Simulation summary

| Crystal | Symmetry | Case | Functional | Remark | Lowest Xe ion impact energy that can deliver the threshold recoil for any residual damage [eV] | E$_{min}$ of electrons to transfer E$_d$ (any surviving defect) [keV] |
|---|---|---|---|---|---|---|
| InGaAs2 | - | recoiling In atom, CuAu-ordered zinc blende structure, bonded to 4 As, 144-atom cell at 0 K, kicked along [1 0.68 -0.52], 62° from pointing at a bonded neighbour, on a line that passes 1.3 Å from the As atom 4.7 Å ahead | r2SCAN molecular dynamics | not checked against measurements; from the kinematics of one head-on collision with a free atom | 10.4 | 393 |
| aluminum antimonide (AlSb) | #216 | primary Al recoil, bonded to 4 Sb, 144-atom cell at 0 K, kicked along [-1 -0.72 0.65], 11° from pointing at a bonded neighbour, on a line that passes 0.5 Å from the Sb atom 2.6 Å ahead | r2SCAN molecular dynamics | not checked against measurements; from the kinematics of one head-on collision with a free atom | 31.8 | 187 |
| tungsten disulfide (WS$_2$) | - | primary W recoil, 2H polytype, bonded to 6 S, 150-atom cell at 0 K, at r2SCAN+rVV10's lattice, kicked along [0.69 0.31 -1 -0.51], 31° from pointing at a bonded neighbour, on a line that passes 1.2 Å from the S atom 2.1 Å ahead | r2SCAN molecular dynamics | not checked against measurements; from the kinematics of one head-on collision with a free atom | 16.9 | 779 |
| Sb2Te3 | - | recoiling Sb atom, tetradymite structure, bonded to 6 Te, 140-atom cell at 0 K, at r2SCAN+rVV10's lattice, kicked along [-0.38 -0.62 1 0.15], 31° from pointing at a bonded neighbour, on a line that passes 1.5 Å from the Te atom 2.6 Å ahead | r2SCAN molecular dynamics | not checked against measurements; from the kinematics of one head-on collision with a free atom | 7.25 | 309 |